According to PET-MAD-S 1.6 (machine-learned potential), Hg6S2Se3Te in Pm has a G$_H$ of 12.52 GPa, a modulus of elasticity (Hill average) of 34.50 GPa, a VRH Poisson's ratio of 0.378, a longitudinal wave velocity of the polycrystalline aggregate of 2.879 km s⁻¹, a transverse elastic wave velocity in the polycrystal of 1.277 km s⁻¹ and a Debye characteristic temperature from elastic data of 139.0 K.
According to MACE-MPA-0 (machine-learned potential), PtRu$_2$Ti$_3$ in P4/mmm, no. 123 has a G$_H$ of 43.89 GPa, a modulus of elasticity (Hill average) of 122.2 GPa, a C$_{11}$ of 239.9 GPa, a C$_{12}$ of 158.3 GPa, a C$_{13}$ of 177.7 GPa and a C$_{33}$ of 205.0 GPa.
At the PET-OMat-S (machine-learned potential) level, NiY$_2$Ge$_3$ in P6/mmm, no. 191 shows a G$_H$ of 59.70 GPa, a modulus of elasticity (Hill average) of 146.7 GPa, a C$_{11}$ of 195.9 GPa, a C$_{12}$ of 75.93 GPa, a C$_{13}$ of 40.27 GPa and a C$_{33}$ of 131.8 GPa.
According to PET-OMat-S (machine-learned potential), FeLuSi in Cmcm, no. 63 has a G$_H$ of 60.04 GPa, a modulus of elasticity (Hill average) of 153.6 GPa, a relative energy vs. the Pnma polymorph of 42.51 meV/atom, a VRH Poisson's ratio of 0.279, a longitudinal wave velocity of the polycrystalline aggregate of 4.711 km s⁻¹ and a transverse elastic wave velocity in the polycrystal of 2.609 km s⁻¹.
At the PET-OMAD-S (machine-learned potential) level, AlZnRhIr in P$\bar{4}$3m, no. 215 shows a G$_H$ of 100.2 GPa, a modulus of elasticity (Hill average) of 259.0 GPa, a frequency of the highest optical mode at Γ in the computed cell of 364.0 cm^-1, an energy relative to the ordered F$\bar{4}$3m structure of -2.759 meV/atom, a VRH Poisson's ratio of 0.292 and a longitudinal wave velocity of the polycrystalline aggregate of 5.294 km s⁻¹.
At the PET-OMat-S (machine-learned potential) level, Pt$_3$Mn in P6$_3$/mmc, no. 194 shows a G$_H$ of 68.95 GPa, a modulus of elasticity (Hill average) of 185.3 GPa, a C$_{11}$ of 307.8 GPa, a C$_{12}$ of 150.6 GPa, a C$_{13}$ of 137.2 GPa and a C$_{33}$ of 308.7 GPa.
According to SevenNet-0 (machine-learned potential), Ni$_2$Co$_5$ in C2/m, no. 12 has a G$_H$ of 64.35 GPa, a modulus of elasticity (Hill average) of 170.2 GPa, a VRH Poisson's ratio of 0.322, a longitudinal wave velocity of the polycrystalline aggregate of 5.234 km s⁻¹, a transverse elastic wave velocity in the polycrystal of 2.680 km s⁻¹ and a Debye characteristic temperature from elastic data of 403.0 K.
According to PET-OMAD-S (machine-learned potential), AlKSeS in P$\bar{1}$, no. 2 (P$\bar{1}$-type order, 43% pairs of dissimilar atoms) has a G$_H$ of 9.22 GPa, a modulus of elasticity (Hill average) of 23.37 GPa, a frequency of the highest optical mode at Γ in the computed cell of 484.2 cm^-1, an energy relative to the ordered C2 structure of -1.296 meV/atom, a VRH Poisson's ratio of 0.267 and a longitudinal wave velocity of the polycrystalline aggregate of 3.304 km s⁻¹.
At the SevenNet-0 (machine-learned potential) level, HgPbSTe in R3m shows a G$_H$ of 5.63 GPa, a modulus of elasticity (Hill average) of 15.81 GPa, a C$_{11}$ of 45.71 GPa, a C$_{12}$ of 25.75 GPa, a C$_{13}$ of 18.54 GPa and a C$_{33}$ of 35.27 GPa.
At the SevenNet-l3i5 (machine-learned potential) level, In$_2$Cu$_2$NiAuZr$_2$ in P$\bar{4}$m2, no. 115 shows a G$_H$ of 25.91 GPa, a modulus of elasticity (Hill average) of 72.12 GPa, a C$_{11}$ of 146.8 GPa, a C$_{12}$ of 79.78 GPa, a C$_{13}$ of 103.2 GPa and a C$_{33}$ of 131.0 GPa.
According to MACE-MPA-0 (machine-learned potential), MoTa$_5$ in Cmmm, no. 65 has a G$_H$ of 51.93 GPa, a modulus of elasticity (Hill average) of 144.9 GPa, a VRH Poisson's ratio of 0.395, a longitudinal wave velocity of the polycrystalline aggregate of 4.375 km s⁻¹, a transverse elastic wave velocity in the polycrystal of 1.825 km s⁻¹ and a Debye characteristic temperature from elastic data of 235.6 K.
At the PET-OMat-S (machine-learned potential) level, Sn$_6$Cu$_3$La$_2$ in I4mm, no. 107 shows a G$_H$ of 22.09 GPa, a modulus of elasticity (Hill average) of 59.55 GPa, a C$_{11}$ of 108.8 GPa, a C$_{12}$ of 40.91 GPa, a C$_{13}$ of 45.15 GPa and a C$_{33}$ of 109.0 GPa.
At the PET-OMat-S (machine-learned potential) level, Sn$_3$Fe$_2$V in Cmmm, no. 65 shows a G$_H$ of 56.77 GPa, a modulus of elasticity (Hill average) of 136.4 GPa, a VRH Poisson's ratio of 0.202, a longitudinal wave velocity of the polycrystalline aggregate of 4.456 km s⁻¹, a transverse elastic wave velocity in the polycrystal of 2.724 km s⁻¹ and a Debye characteristic temperature from elastic data of 337.0 K.
At the PET-OMat-S (machine-learned potential) level, Ba2CoKN in P4/mmm shows a G$_H$ of 24.92 GPa, a modulus of elasticity (Hill average) of 60.68 GPa, a C$_{11}$ of 64.57 GPa, a C$_{12}$ of 3.91 GPa, a C$_{13}$ of 15.48 GPa and a C$_{33}$ of 157.2 GPa.
At the r2SCAN meta-GGA level, ZnCd$_2$Se$_2$Te in I$\bar{4}$m2, no. 119 shows a G$_H$ of 17.20 GPa, a modulus of elasticity (Hill average) of 46.42 GPa, a C$_{11}$ of 80.90 GPa, a C$_{12}$ of 28.89 GPa and a C$_{13}$ of 44.28 GPa.
According to MACE-MPA-0 (machine-learned potential), PtPd$_5$C$_2$ in C2, no. 5 has a G$_H$ of 33.33 GPa, a modulus of elasticity (Hill average) of 93.01 GPa, a VRH Poisson's ratio of 0.395, a longitudinal wave velocity of the polycrystalline aggregate of 4.101 km s⁻¹, a transverse elastic wave velocity in the polycrystal of 1.706 km s⁻¹ and a Debye characteristic temperature from elastic data of 240.6 K.